the third transition state in the aqueous cleavage of the Si-O bond of Si(NH2)3-OSiH3 (a cluster model of silicon oxynitride) by H3PO4 with H3O⁺ (3 further explicit waters, etchant at 1 mol/L, its parts already together, associative path; at this point: Si-O forms and H transfer) was studied in ωB97M-V/SMD//B3LYP-D4, where its Si-O Wiberg bond order (bond to the leaving group) equals 0.73, its intrinsic atomic orbital charge on the central Si equals 1.83 e, its intrinsic atomic orbital charge on the leaving O equals -1.01 e and its Si-O Wiberg bond order (forming bond) equals 0.06.
the aqueous cleavage of the Ge-Si bond of GeH(SiH3)(OH)-SiH3 (a cluster model of SiGe) by HF with H3O⁺ (3 further explicit waters, etchant at 1 mol/L, its parts already together, direct path with no adduct) was studied in B3LYP-D4/C-PCM (remark: this method missed its lab check; ωB97M-V's barriers for Ge and SiGe are far above those from measured etch rates), where its Gibbs energy rise at 25 °C (between the two points that set ωB97M-V's barrier) equals 160.5 kJ/mol.
Within r2SCAN meta-GGA, a regular As–As bond with an extra H near the interface of As-terminated In0.5Ga0.5As(001) capped by Al2O3 (site in In0.5Ga0.5As, distance to interface 2 = 1.2 Å, lower (001) face with As termination, next to Al2O3) (remark: one site in one model; a lower state of another sort isn't counted; includes a wider rearrangement of the stack; not checked against measurements) is found to have a binding energy (positive if bound) relative to a free H atom (charge 0 before and after) of 2.20 eV.
Within LC-ωPBE-D3(BJ)/SMD//B3LYP-D4, the wet-etch step in which aqueous OH⁻ breaks the Cd-Te bond of the CdTe cluster model Cd(OH)(H2O)2-TeH (extra explicit H2O: 3, etchant: 1 mol/L, reaction type: hydrolysis) (remark: this method missed its lab check; the change with temperature is unreliable; the metal has fewer neighbors than in many solids, so may react far more easily than its film; the metal may hold too few waters; ωB97M-V's barriers on metals are below measured ones) is found to have a log10 of the Eyring rate per bond in s⁻¹ (80 °C, 1 mol/L of etchant) of 4.9.
Within PBE0-D3(BJ)/SMD//B3LYP-D4, the aqueous cleavage of the Ge-Ge bond of Ge(GeH3)2F-GeH3 (a cluster model of germanium) by OH⁻ (3 further explicit waters, etchant at 1 mol/L, associative path) (remark: this method missed its lab check; the change with temperature is unreliable; ωB97M-V's barriers for Ge and SiGe are far above those from measured etch rates) is found to have a log10 of the Eyring rate per bond in s⁻¹ (80 °C, 1 mol/L of etchant) of -0.9.
F on O's site next to Mg on Hf's site in HfO2 in Pca21 (charge 0, spin 1/2, on the O site with 3 Hf at a mean 2.10 Å, about C1 symmetry, nucleus: Hf with 7 O at 2.02 to 2.27 Å, 2.27 Å from the atom with the most spin) was studied in DD-PBE0 on HSE06 geometries (remark: this charge is never the stable one; the electron may be partly the host's own; the isotropic part lacks core polarization), where its isotropic ¹⁷⁷Hf hyperfine coupling a equals -14.2 MHz and its axial ¹⁷⁷Hf hyperfine coupling b (A∥ = a + 2b) equals -0.53 MHz.
Within LAK on r2SCAN geometries, Zn2SnO4 (P4122) with 6.25% of the Zn sites occupied by Ce (1.5×10²¹ cm⁻³) (neutral dopant in a periodic supercell, site coordinated by 4 O, undoped r2SCAN lattice parameters, site symmetry 2, without SOC) (remark: the same calculation in HSE06 missed its lab check) is found to have a Fermi level above the valence band edge of 3.712 eV, a rise of the absorption edge of 1.443 eV, an optical effective mass of the electrons of 0.482 m_e and a unscreened plasma energy of 2.10 eV.
Zn2SnO4 (P4122) with In on 3.12% of the Zn sites (7.7×10²⁰ cm⁻³) (periodic array of neutral dopants, site beside 6 O, at the undoped r2SCAN lattice, site symmetry 2, no spin-orbit coupling) was studied in r2SCAN meta-GGA (remark: not checked against measurements; another form is close in energy, and other methods may prefer it), where its shift of the valence band edge on doping (aligned at the host's cores) equals -0.024 eV, its spectral weight kept by the valence band edge equals 95 %, its share of the valence band edge on In equals 0.0 %, its shift of the conduction band edge on doping (aligned at the host's cores) equals -0.069 eV, its spectral weight kept by the conduction band edge equals 100 % and its share of the conduction band edge on In equals 2.2 %.
Within r2SCAN+rVV10, the reaction Ni* + HCOOH(g) → Ni(HCOO)* + 0.5 H2(g) at the added Ni atom (originally bonded to 3 Ni) on Ni(111) with an adatom (1.30 nm² cell) (remark: not checked against measurements) is found to have a reaction energy of the ligand's uptake of -1.72 eV.
Within r2SCAN+rVV10, the reaction CoCp2 → Co(C5H5)* + C5H5* (dissociative adsorption) on bare W(110) (1.13 nm² cell) (remark: this method missed its lab check on barriers; a higher saddle may lie on the way; the saddle covers only a later part of the step; the saddle covers only part of the step) is found to have a reverse barrier of 2.66 eV.
Within GGA-PBEsol, the band of the C-C stretch of CH2 bonded to C and Si (mixed with the rock of CH3 bonded to C; the higher in wavenumber of 2 such; one mode per cell) at the reacting site after the step N-H* + Si(nPr)(OMe)3 → N-Si(nPr)(OMe)2* + MeOH on β-Si3N4(0001) covered with NH2 (6.0 nm⁻²) and NH (6.0 nm⁻²) (1.5 nm² supercell) (remark: not checked against measurements; the product may have lower forms; rough, from few k-points) is found to have an infrared intensity (per cell, summed over both in-plane directions) of 52 km/mol.
Au diffusion along the coincidence interface of Ir(111) with O-terminated α-quartz SiO2(0001) (matched at 13:4 surface cells, rotated by 13.9°, SiO2 strained by -0.4% and -0.4%) was studied in r2SCAN meta-GGA (remark: this method missed its lab check; an idealized interface; may depend on the cell's width), where its migration barrier of the Au interstitial or interstitialcy (along [-101]) equals 1.57 eV and its migration barrier of the Au interstitial or interstitialcy (along [1-21]) equals 1.57 eV.